Simulation summary

tetragonal Bi4SeY5 [I4/m, tetragonal] was studied in SevenNet-l3i5 (machine-learned potential), where its B0 equals 50 GPa.

monoclinic SnY [P21/m, monoclinic] was studied in HSE06, where its B0 equals 70 GPa.

Sr4S3 [R-3m] was studied in PBEsol, where its B0 equals 38 GPa.

Within SOGGA11, CoSiGe [F-43m] is found to have a B0 of 129 GPa.

Within PBEsol, Fe9AlGa2 [Immm] is found to have a B0 of 200 GPa.

Within HSE06, tetragonal AuK5O2Te [P4/mmm, tetragonal] is found to have a B0 of 24 GPa.

orthorhombic GeNi6Rh8Sn [Cmmm, orthorhombic] was studied in r²SCAN (remark: doubtful), where its B0 equals 220 GPa.

Within r²SCAN, Ti2PdSi2 [P4/mbm] is found to have a B0 of 167 GPa.

Within N12, Ba3SrO3 [R3m] is found to have a B0 of 36 GPa.

Within PET-OMAD-S+D3(BJ) (machine-learned potential), MgHgPb2P4 [I-4] is found to have a B0 of 58 GPa.

Within PBEsol, orthorhombic PdTa4 [Fmmm, orthorhombic] is found to have a B0 of 211 GPa.

Within MACE-MPA-0+D3(BJ) (machine-learned potential), trigonal Hf2S3Se3Zr [P31m, trigonal] is found to have a B0 of 35 GPa.

orthorhombic K3NbO2S2 [Fmm2, orthorhombic] was studied in HSE06, where its B0 equals 16 GPa.

Within PET-MAD-S 1.6 (machine-learned potential), orthorhombic Au6Cu2In [Immm, orthorhombic] is found to have a B0 of 107 GPa.

TiNb3 [P4/mmm] was studied in HSE06, where its B0 equals 165 GPa.

Bi2InS4I [C2/m] was studied in MACE-MPA-0 (machine-learned potential), where its B0 equals 27 GPa.

monoclinic AlMo2W3 [Cm, monoclinic] was studied in SevenNet-0 (machine-learned potential), where its B0 equals 249 GPa.

orthorhombic CN2OZr4 [Cmmm, orthorhombic] was studied in HSE06, where its B0 equals 241 GPa.

Within PBEsol, tetragonal AuGa2La3 [P4/mmm, tetragonal] is found to have a B0 of 62 GPa.

Within r²SCAN, monoclinic Co3Cu2Ni [Pm, monoclinic] is found to have a B0 of 184 GPa.

tetragonal RhRuSi2Sr2 [P-4m2, tetragonal] was studied in PBEsol, where its B0 equals 36 GPa.

Within HSE12, orthorhombic HfNiRuZn [Pmmm, orthorhombic] is found to have a B0 of 183 GPa.

Within PET-MAD-S 1.6 (machine-learned potential), cubic BiNb12Sb3 [Fm-3, cubic] is found to have a B0 of 150 GPa.

Within SevenNet-0 (machine-learned potential), monoclinic Ge3Hf2SiTa6 [C2, monoclinic] is found to have a B0 of 191 GPa.

Within HSE06, cubic AlAu4Ti4Tl3 [P-43m, cubic] is found to have a B0 of 119 GPa.

ZrAgAl [P63/mmc] was studied in PET-MAD-S 1.6 (machine-learned potential), where its B0 equals 104 GPa.

Within PBEsol, trigonal AgIn2Ni2 [P-3m1, trigonal] is found to have a B0 of 115 GPa.

Within SevenNet-0 (machine-learned potential), orthorhombic Bi2Ca2O7 [Imma, orthorhombic] is found to have a B0 of 103 GPa.

triclinic Ga2InN6Sc3 [P1, triclinic] was studied in PET-OMat-S (machine-learned potential), where its B0 equals 137 GPa.

Within PET-OMat-S (machine-learned potential), monoclinic In2Ni4Sb2TiZr3 [C2, monoclinic] is found to have a B0 of 117 GPa.

orthorhombic Fe3Ni2 [Pmna, orthorhombic] was studied in PET-OMat-S (machine-learned potential), where its B0 equals 172 GPa. When Fe0.60Ni0.40 (alloy, Fm-3m) is measured, the bulk modulus is 129 GPa (paramagnetic-state modulus).

Within PBEsol, monoclinic ordered Sr0.7Ca0.3 [C2/m, monoclinic] is found to have a B0 of 14 GPa.